DFT results

otherwise clean Si(001)-2×1 with its in-plane lattice constant strained by +1.5%, reaction BH2* → BH* + H* (decomposition of an adsorbed fragment; the group's H moves to a surface Si atom that is three or more bonds from its site, and its B atom bonds to a surface Si atom that is two bonds from its site) at the two atoms of one dimer (Si-BH2 and Si-H), A = 2.44 nm² per surface cell by r²SCAN+rVV10 (remark: a bare dimer is flat rather than buckled in some state; on this stretched face a flat dimer may be lower; other bonds change too; the surface rearranged as it relaxed) => H-Si distance at the transition state (a bond that the reaction forms) 1.68 Å, B-Si distance at the transition state (a bond that the reaction forms) 3.65 Å, B-H distance at the transition state (a bond that the reaction breaks) 1.85 Å, lower bound on the transition state's imaginary frequency 1112 cm-1